Ca8La8Co7Nb8VO48 in No. 1
functional: r2SCAN+U
maximum local magnetic moment: 2.62 μB
spontaneous magnetization: 0.07 T
energy of the lowest non-ferromagnetic order relative to the ferromagnetic state: -6 meV per magnetic atom

Pt2Cd in No. 141
functional: r²SCAN
B_0: 190 GPa

chalcopyrite MgGeAs2, point defect Ir(Ge)
functional: the study of a defect (r2SCAN, against HSE06's band edges)
defect formation energy E_f (E_F at midgap, most favorable chemical potentials): 3.11 eV

BaAu2SiSe4 in No. 23
functional: the study of doping limits (r2SCAN+rVV10, against HSE06's band edges)
n-type Fermi-level limit below E_C: 1.155 eV

CuMg2GaS4 in No. 121
functional: DD-r2SCANH with spin-orbit coupling
energy by which the lowest direct gap exceeds the band gap with the DD-r2SCANH functional: 0.00 eV

Ho3SnSe2 in P-3m1, (01-12) surface
functional: r2SCAN+rVV10
vacuum work function: 3.37 eV

In2SiS in No. 122
functional: HSE06+D3
volume per atom: 26.1 Å^3/atom

LaCu3Si2 in C2/m
functional: r²SCAN
ρ: 6.53 g cm⁻³
energy relative to competing phases: 53 meV atom⁻¹
cohesive energy: 4.62 eV/atom
DOS(E_F): 0.31 per eV per atom

Zr3As2 in No. 62
functional: r²SCAN
ρ: 6.96 g cm⁻³
energy relative to competing phases: -20 meV atom⁻¹
cohesive energy: 5.76 eV/atom
DOS(E_F): 0.52 per eV per atom

CaZnTeSe in No. 160
functional: the study of doping limits (r2SCAN+rVV10, against HSE06's band edges)
E_pin(p-type) − E_VBM: 0.23 eV

Al28BC21 in R3, no spin
functional: r²SCAN
ρ: 3.01 g cm⁻³
cohesive energy: 5.48 eV/atom
DOS(E_F): 0.093 per eV per atom

Zr36VGe17N18 in P-6m2
functional: r²SCAN
remark: the magnetic order is undecided
maximum local magnetic moment: 2.18 μB
spontaneous magnetization: 0.03 T
magnitude of the spin polarization at the Fermi level: 0.00 %
energy of the lowest non-ferromagnetic order relative to the ferromagnetic state: 3 meV per magnetic atom

CaPdCu in No. 74, (011) facet
functional: r²SCAN
surface energy γ: 1.08 J/m2

Cs2AgTaTe4 in Fddd
functional: an optimally tuned hybrid (PBE-based, with a spin-orbit correction)
min. direct gap minus E_g (optimally tuned hybrid DFT): 0.18 eV

SrPd2Zn2 in No. 139
functional: r²SCAN
volume per atom: 19.9 Å^3/atom

Zr8C3N4 in R-3m
functional: r²SCAN
volume per atom: 13.3 Å^3/atom

SmInS3 in Pmc21, (010) surface
functional: r2SCAN+rVV10
surface energy γ: 0.55 J/m2

Sr8Y3Cu8Nb4O29(BO3) in No. 1
functional: r2SCAN+U
maximum local magnetic moment: 0.60 μB
spontaneous magnetization: 0.00 T
energy of the lowest non-ferromagnetic order relative to the ferromagnetic state: -150 meV per magnetic atom

Ba2Ru3O10 in C2/m, neutral O vacancy, O-rich
functional: r²SCAN
ΔE_f: 1.05 eV

hexagonal perovskite Ba5Ta4O15, (01-13) facet
functional: r²SCAN
surface energy γ: 0.92 J/m2

Hf4BN3 in No. 221, (100) facet
functional: r²SCAN
remark: on the Hf2BN side of (100), next to B and Hf
ΔE‡_diss(H2*, r²SCAN): 0.45 eV
ΔE‡_diss from H2(g) (r²SCAN): 0.243 eV
E_ads(dissociated H2, adjacent fragments, r2SCAN): 0.00 eV
DFT-r2SCAN transition-state energy for bond cleavage in H2: 0.24 eV

Cu2MoO4 in Fddd
functional: HSE06
computed minimum direct band gap: 2.29 eV
computed band-gap energy (incl. SOC): 2.28 eV

ZrIrGe in Pnma
functional: r²SCAN
elastic shear modulus: 98 GPa
E: 252 GPa

Ba3Nb2O7 in No. 139, point defect v(O)[0]
functional: r²SCAN
change in net magnetic moment per vacancy: 0.24 μB